First-principles data

compound  symmetry  functional  result
1T-MnSe2  -  r2SCAN+rVV10  interband ε2 (3 eV) 11; interband ε2 (5 eV) 5.9
Zr2CoRhSb2  Pm  r2SCAN shifted to the HSE06 gap  refractive index at 589 nm (along b) 5.20; refractive index at 589 nm (at 21° from a) 5.24; refractive index at 589 nm (at 31° from c) 5.26